Simulation summary

Q: What does r²SCAN+rVV10 give for the reaction SiCl2(g) → SiCl2* (addition to dangling bonds; the Si atom bridges the two sites) at the two atoms of one dimer (bare Si and bare Si) on otherwise H-covered Si(001)-2×1 (2.36 nm² cell) (remark: one of the step's bonds has already formed)?
A: The zero-point correction to E$_{ads}$ before reaction is 0.04 eV.